Simulation summary

F (interstitial) at the CoSi2(111)∥Ru(0001) coincidence interface (CoSi2 termination: Si), lowest-energy site, 1 solute per 0.86 nm², 7:13 coincidence of surface cells, 5.2° rotation, Ru strained 2% and 2% | r²SCAN (remark: an idealized interface, with no sites tried inside the Ru) | shortest F-Si distance from the solute 1.73 angstrom | shortest F-Co distance from the solute 1.93 angstrom | Bader charge of the F solute -0.95 e | volume of the Voronoi polyhedron around the F solute 12.7 Å³
fluorine interstitial impurity at the (110) twin interface in MnP-type NiSi, preferred segregation site, areal solute density 1/0.68 nm⁻² | r²SCAN | shortest F-Si distance from the solute 1.73 angstrom | Bader charge of the F solute -0.98 e | volume of the Voronoi polyhedron around the F solute 12.9 Å³